A neutral vacancy on the Bi sublattice in monoclinic BiSbTe3 (C2/m) (supercell of 30 atoms) was studied in PBE+D3(BJ), where its mean outward relaxation of the nearest neighbours around the defect equals -0.011 angstrom and its largest displacement of a host atom equals 0.452 angstrom.
Within DFT-PBEsol, a neutral Si vacancy (next to 3 Mo, 5 Si and 2 W) in W2MoSi6 (Fmmm) (27-atom cell) is found to have a mean outward relaxation of the nearest neighbours around the defect of -0.006 angstrom and a largest displacement of a host atom of 0.125 angstrom.
Within DFT-PBE, neutral antisite Si on the Ge sublattice in wurtzite GeSi (supercell of 48 atoms) is found to have a mean outward relaxation of the nearest neighbours around the defect of -0.045 angstrom and a largest displacement of a host atom of 0.045 angstrom.
A neutral S vacancy (next to 3 Hg and 1 Zn) in CdHgZn2S4 (P3m1) (under +2.4% of biaxial strain in the (0001) plane, 32-atom cell) was studied in DFT-PBEsol, where its mean outward relaxation of the nearest neighbours around the defect equals -0.325 angstrom and its largest displacement of a host atom equals 0.572 angstrom.
Within DFT-PBE, a neutral vacancy on the Mo sublattice (6-fold site) in tetragonal B2Mo3 (P4/mbm) (supercell of 30 atoms) is found to have a mean outward relaxation of the nearest neighbours around the defect of -0.032 angstrom and a largest displacement of a host atom of 0.061 angstrom.
A neutral Ru-on-Pt antisite in Ru2Pt (Immm) (27-atom cell) was studied in DFT-r2SCAN, where its mean outward relaxation of the nearest neighbours around the defect equals -0.038 angstrom and its largest displacement of a host atom equals 0.045 angstrom.
Within r2SCAN+rVV10, a neutral vacancy on the Ge sublattice in rhombohedral Bi2GeTe4 (R3m) (supercell of 28 atoms) is found to have a mean outward relaxation of the nearest neighbours around the defect of -0.011 angstrom and a largest displacement of a host atom of 0.272 angstrom.
Within DFT-PBEsol, neutral antisite Sb on the Al sublattice in orthorhombic Al2BInSb4 (Pmm2) (supercell of 32 atoms) is found to have a mean outward relaxation of the nearest neighbours around the defect of 0.255 angstrom and a largest displacement of a host atom of 0.658 angstrom.